Simulation summary

| Crystal | Space group | Case | Functional | Remark | Result |
|---|---|---|---|---|---|
| tetragonal Zr2FePd | P4/mmm | parallel spin configuration | WC | - | electronic DOS in a window of about ±0.4 eV centered on the Fermi energy 0.880 states/eV per atom; DOS spin polarization near EF 11.10 %; maximum spin magnetic moment on a single atom 1.294 Bohr magnetons |
| monoclinic PdSnSe3 | C2/m | - | r2SCAN meta-GGA | - | calculated minimum direct energy gap 1.134 eV |
| tetragonal YTaO4 | P-4m2 | pressurized to 2.5 GPa | r2SCAN meta-GGA | - | (V − V0)/V0 -1.288 % |
| trigonal TaWSSe3 | P-3m1 | pressurized to 8 GPa | r2SCAN+D3(BJ) | - | elastic stiffness constant C33 164.5 GPa; elastic stiffness constant C44 29.56 GPa; Voigt-Reuss-Hill Poisson ratio ν_VRH 0.279 |
| orthorhombic Zn8Se5STe2 | F222 | - | r2SCAN meta-GGA | - | volumetric mass density 6.220 g/cm^3; average nearest-neighbour interatomic distance 2.578 Å; lattice parameter along the a axis 7.692 Å; length of lattice vector b 10.66 Å; cell parameter along the c axis 15.69 Å; average distance from the Zn site to its 6 nearest neighbors 2.726 Å |
| YAl3O6 | R-3 | - | r2SCAN meta-GGA | - | CBM effective mass 0.47 m0 |
| TaTi2S2Se4 | P3m1 | - | r2SCAN+D3(BJ) | - | volume per atom 22 Å3/atom |
| hexagonal Ti2ZrRuN4 | P-6m2 | - | DFT (PBEsol) | - | electronic DOS in a window of about ±0.2 eV centered on the Fermi energy 0.666 states/eV per atom |
| MnFePdNi5 | Amm2 | - | r2SCAN+rVV10 | - | volume per atom 12 Å3/atom |
| tetragonal Sc3CoPt2 | P4/mmm | (001) plane strained biaxially by -0.75% | DFT (PBEsol) | - | strain perpendicular to the (001) plane 0.984 % |
| orthorhombic Co2Pd3Fe | Pmm2 | - | r2SCAN meta-GGA | - | electronic DOS in a window of about ±0.2 eV centered on the Fermi energy 0.806 states/eV per atom; DOS spin polarization near EF -68.62 %; maximum spin magnetic moment on a single atom 3.255 Bohr magnetons |
| orthorhombic Ag2HgSnTe4 | Pmm2 | - | r2SCAN meta-GGA | - | volume per atom 34 Å3/atom |
| cubic In4Sn4Bi3Sb | P-43m | pressurized to 0.5 GPa | r2SCAN meta-GGA | - | volume per atom 33 Å3/atom |
| rhombohedral Ga5NAs2Sb2 | R3m | - | r2SCAN meta-GGA | - | formation energy -0.1 eV per atom |
| tetragonal CoAu7 | I4/mmm | - | EAM (force field) | doubtful | compression modulus 175 GPa |
| rhombohedral CuGePS | R3m | applied [0001]–[1-100] shear of +3% | HSE06 hybrid DFT | doubtful | calculated minimum direct energy gap 0.636 eV |